Compound, Symmetry, System, Functional, Result
CdHfO3(001) slab, C2/m, 7.1-Å-thick slab, LDA, electron affinity χ 3.89 eV
sinoite (Si2N2O), -, "(010) facet, 11.0-Å-thick slab", PBE, calculated bandgap energy 3.16 eV